Computed values

the study of adsorption in the RPA (on RPBE's orbitals and r²SCAN's structures) gives a (100)-oriented NaPd3O4 surface (Pm-3n) (sites: 1) an adsorption energy ΔE_ads of H at the random-phase approximation (RPA) level of -2.17 eV.
RPA, on RPBE's structures predicts that the (131) surface of Pd4CuGa (Cmmm) has an adsorption energy ΔE_ads of H at the random-phase approximation (RPA) level of -0.47 eV, a RPA adsorption energy of CO of -1.17 eV and an E_ads(H) − E_ads(CO) (RPA) of 0.71 eV.
RPA, on RPBE's structures gives a (11-22)-oriented NiAs-type CuSn surface (P63/mmc) (sites: 1) an adsorption energy ΔE_ads of H at the random-phase approximation (RPA) level of 0.17 eV, an adsorption energy ΔE_ads of O at the random-phase approximation (RPA) level of 0.52 eV and a ΔΔE_ads(H − O) at the RPA level of -0.35 eV.
the study of adsorption in the RPA (on RPBE's orbitals and r²SCAN's structures) predicts that the (110) surface of half-Heusler HfCoBi (F-43m) (sites: 1) has an adsorption energy ΔE_ads of H at the random-phase approximation (RPA) level of -1.11 eV, a RPA adsorption energy of OH of -1.84 eV and an E_ads(H) − E_ads(OH) (RPA) of 0.73 eV.
RPA, on RPBE's structures predicts that the (0001) surface of HfNiGa (P-62m) has an adsorption energy ΔE_ads of H at the random-phase approximation (RPA) level of -0.76 eV, a RPA adsorption energy of CO of -2.83 eV and an E_ads(H) − E_ads(CO) (RPA) of 2.07 eV.
RPA, on RPBE's structures predicts that a (111)-oriented VPd3 surface (Pm-3m) has an adsorption energy ΔE_ads of H at the random-phase approximation (RPA) level of -0.56 eV.
RPA, on RPBE's structures gives a (111)-oriented γ-elemental iron surface (sites: 1) an adsorption energy ΔE_ads of H at the random-phase approximation (RPA) level of -0.41 eV.
RPA, on RPBE's structures predicts that a (112)-oriented NdZnGa3 surface (I4mm) (sites: 1) has an adsorption energy ΔE_ads of H at the random-phase approximation (RPA) level of -0.15 eV.
RPA, on RPBE's structures predicts that a (100)-oriented B20 PtAl surface (sites: 1) has an adsorption energy ΔE_ads of H at the random-phase approximation (RPA) level of -0.15 eV.
the study of adsorption in the RPA (on RPBE's orbitals and r²SCAN's structures) predicts that a (10-10)-oriented zinc monoxide surface (sites: 1) has an adsorption energy ΔE_ads of H at the random-phase approximation (RPA) level of 0.58 eV.
RPA, on RPBE's structures predicts that a (114)-oriented SrNi2Sb2 surface (I4/mmm) (sites: 1) has an adsorption energy ΔE_ads of H at the random-phase approximation (RPA) level of -0.05 eV, an adsorption energy ΔE_ads of S at the random-phase approximation (RPA) level of -1.69 eV and a ΔΔE_ads(H − S) at the RPA level of 1.64 eV.
RPA, on RPBE's structures gives a (112)-oriented LaPdSi3 surface (I4mm) an adsorption energy ΔE_ads of H at the random-phase approximation (RPA) level of -0.11 eV.
RPA, on RPBE's structures gives a (10-10)-oriented hexagonal palladium monotelluride surface (sites: 1) an adsorption energy ΔE_ads of H at the random-phase approximation (RPA) level of 0.29 eV, an adsorption energy ΔE_ads of S at the random-phase approximation (RPA) level of 0.58 eV and a ΔΔE_ads(H − S) at the RPA level of -0.30 eV.
RPA, on RPBE's structures predicts that the (201) surface of Ni4CuZn3 (P4/mmm) (sites: 1) (remark: relaxed again to a c axis 7% longer than its try's) has an adsorption energy ΔE_ads of H at the random-phase approximation (RPA) level of -0.69 eV, a RPA adsorption energy of CO of -1.39 eV and an E_ads(H) − E_ads(CO) (RPA) of 0.70 eV.
RPA, on RPBE's structures predicts that a (101)-oriented Ir3Ge surface (I4/mcm) (sites: 1) has an adsorption energy ΔE_ads of H at the random-phase approximation (RPA) level of -0.54 eV.
RPA, on RPBE's structures predicts that a (101)-oriented PtCu surface (P4/mmm) (sites: 1) has an adsorption energy ΔE_ads of H at the random-phase approximation (RPA) level of -0.60 eV.
RPA, on RPBE's structures predicts that the (101) surface of LiPd5Cu2 (I4/mmm) has an adsorption energy ΔE_ads of H at the random-phase approximation (RPA) level of -0.57 eV, a RPA adsorption energy of CO of -1.30 eV and an E_ads(H) − E_ads(CO) (RPA) of 0.73 eV.
RPA, on RPBE's structures predicts that a (111)-oriented Fe5Pt3 surface (Cmmm) has an adsorption energy ΔE_ads of H at the random-phase approximation (RPA) level of -0.45 eV.
RPA, on RPBE's structures predicts that a (111)-oriented NbSi surface (Cmcm) (sites: 1) has an adsorption energy ΔE_ads of H at the random-phase approximation (RPA) level of 0.09 eV.
RPA, on RPBE's structures gives a (110)-oriented chalcopyrite copper aluminium ditelluride surface (sites: 1) an adsorption energy ΔE_ads of H at the random-phase approximation (RPA) level of 0.51 eV.
RPA, on RPBE's structures predicts that a (100)-oriented La3MgN surface (Pm-3m) (sites: 1) has an adsorption energy ΔE_ads of H at the random-phase approximation (RPA) level of -0.70 eV.
RPA, on RPBE's structures gives a (112)-oriented SmIr3P surface (I4mm) an adsorption energy ΔE_ads of H at the random-phase approximation (RPA) level of -0.76 eV.
RPA, on RPBE's structures predicts that a (001)-oriented TiTaCu surface (P4/nmm) (sites: 1) has an adsorption energy ΔE_ads of H at the random-phase approximation (RPA) level of -0.63 eV.
RPA, on RPBE's structures gives a (111)-oriented NdPt3 surface (Pm-3m) an adsorption energy ΔE_ads of H at the random-phase approximation (RPA) level of -0.76 eV, a RPA adsorption energy of CO of -1.61 eV and an E_ads(H) − E_ads(CO) (RPA) of 0.84 eV.
RPA, on RPBE's structures predicts that a (001)-oriented ZrNi2Rh surface (Cmcm) (sites: 1) has an adsorption energy ΔE_ads of H at the random-phase approximation (RPA) level of -0.91 eV.
RPA, on RPBE's structures gives a (100)-oriented rock-salt hafnium(IV) carbide surface (Fm-3m) (sites: 1) an adsorption energy ΔE_ads of H at the random-phase approximation (RPA) level of -0.44 eV.
RPA, on RPBE's structures gives a (110)-oriented HfNiBi surface (F-43m) (sites: 1) an adsorption energy ΔE_ads of H at the random-phase approximation (RPA) level of -0.98 eV.
RPA, on RPBE's structures gives a (111)-oriented L12 Pt3Cd surface an adsorption energy ΔE_ads of H at the random-phase approximation (RPA) level of -0.58 eV, a RPA adsorption energy of CO of -1.43 eV and an E_ads(H) − E_ads(CO) (RPA) of 0.86 eV.
RPA, on RPBE's structures gives a (111)-oriented L12 TiPd3 surface an adsorption energy ΔE_ads of H at the random-phase approximation (RPA) level of -0.61 eV.
RPA, on RPBE's structures predicts that a (110)-oriented ScNi surface (Pm-3m) has an adsorption energy ΔE_ads of H at the random-phase approximation (RPA) level of -0.76 eV, a RPA adsorption energy of CO of -1.65 eV and an E_ads(H) − E_ads(CO) (RPA) of 0.90 eV.
RPA, on RPBE's structures predicts that a (001)-oriented Mg2Cu surface (Fddd) (sites: 1) has an adsorption energy ΔE_ads of H at the random-phase approximation (RPA) level of -0.29 eV, a RPA adsorption energy of CO of -0.37 eV and an E_ads(H) − E_ads(CO) (RPA) of 0.08 eV.
RPA, on RPBE's structures predicts that a (001)-oriented CeMnRuGe2 surface (I-4m2) has an adsorption energy ΔE_ads of H at the random-phase approximation (RPA) level of -0.21 eV.